DFT results

TaCo8 [I4/mmm], (110) surface, 10.6 Å film
functional: HSE06
WF: 4.28 eV

InAl4N2P3 [R3m]
functional: LDA
mean atomic volume: 16.8 Å^3/atom

AgCo2NiF8, film with its surfaces parallel to the (010) planes, film thickness ~10 Å, plane indexed on the ordered lattice, Cl replacing the outermost F atoms
functional: HISS
remark: doubtful: this k-mesh is coarse for a metal
WF: 7.77 eV

IrCuIn4 [Fmmm]
functional: HISS
DOS within ~0.4 eV of E_F: 0.387 states/eV per atom

Na3B20 [Cmmm]
functional: HSE06
DOS within ~0.4 eV of E_F: 0.070 states/eV per atom

CaPS3 [R-3]
functional: HSE06+D3
mean atomic volume: 24.3 Å^3/atom

NaCl-type cerium monoxide
functional: HSE06
DOS within ~0.2 eV of E_F: 0.370 states/eV per atom
mean Fermi velocity ⟨v_F⟩: 2.786 10⁵ m/s

La9AlSn2 [P4/mmm], Pb_Sn, site fraction 1/4
functional: HSE06
DOS within ~0.4 eV of E_F: 0.995 states/eV per atom